Computed values

With GGA-PBE, we obtain for LaLuIn2O6 (space group R32) (remark: doubtful: it includes the strain energy of another functional's geometry) a ΔH_f of -2.39 eV/atom.

Calculations on SiTa (space group I-4m2, #119) with RPBE (remark: doubtful: it includes the strain energy of another functional's geometry) yield a ΔH_f of 0.17 eV/atom.

Calculations on B2 PtMn (space group Pm-3m) with MACE-MPA-0 (machine-learned potential) (remark: not the ground state) yield a ΔH_f of -0.38 eV/atom.

With MACE-MPA-0 (machine-learned potential), we obtain for Co2Ni5Al7 (space group P2/m, #10) a ΔH_f of -0.64 eV/atom.